Formula & Symmetry & System & Theory & Remark & Result \\
\hline
cubic intermetallic RuTi & No. 221 & O bound to the Ti vacancy, O next to 1 Ru and 4 Ti, one Ru atom moved from its own site to a site of Ti, including the vacancy's formation, O taken from H2O with release of H2, removed Ti referred to the pure element & RPBE on rescaled r2SCAN geometries & not checked against measurements & solution energy (without zero-point energy) 3.53 eV; solution energy (with zero-point energy from r2SCAN) 3.32 eV \\
Al3Sc & Pm-3m & Cd on Al's site, rich limits set by the pure elements or spontaneous vacancies, ignoring other compounds & optB86b-vdW on r2SCAN geometries & not checked against measurements & solution energy (Al-rich, Cd from bulk Cd) 0.40 eV; solution energy (Sc-rich, Cd from bulk Cd) -0.24 eV \\
single interstitial Sb atom in a-Ti$_{35}$Al$_{15}$N$_{50}$ & - & relaxed from the largest voids, mean over sites & RPBE on r2SCAN geometries & not checked against measurements; a learned potential made the glass & solution energy (against bulk Sb) 1.71 eV \\
trigonal ditantalum carbide & No. 164 & Pd$_\text{Ta}$, rich limits set by the pure elements or spontaneous vacancies, ignoring other compounds & r2SCAN & not checked against measurements & solution energy (Ta-rich, Pd from bulk Pd) 2.74 eV; solution energy (C-rich, Pd from bulk Pd) 1.65 eV \\